Calculated properties

crystal  case  theory  remark  result
amorphous indium-gallium oxide (1:1 In:Ga)  O atom (bonded to 4 In at 2.10 to 2.32 Å), defect-free quenched configuration #4  r2SCAN with semicore states  such values missed their lab check; a learned potential made the glass; the sign means little, as η is near 1  quadrupole coupling C_Q of ¹⁷O -1.40 MHz
a-In–Ga–Zn–O with cation ratio In:Ga:Zn = 2:2:1  O atom (bonded to 1 In and 2 Ga; 3.32 Å from the defect) at interstitial H (charge +1; as a hydroxyl; nearest metals Ga at 2.4 Å, In at 2.5 Å, Zn at 2.8 Å, Ga at 2.9 Å and In at 3.4 Å)  r2SCAN  such values missed their lab check; a learned potential made the glass  quadrupole coupling C_Q of ¹⁷O 4.93 MHz; field-gradient asymmetry η 0.86